We ran DFT (r2SCAN) on DyCuW<sub>2</sub>O<sub>8</sub> [P-1, No. 2] and found that its mean electron effective mass is 1.70 electron masses.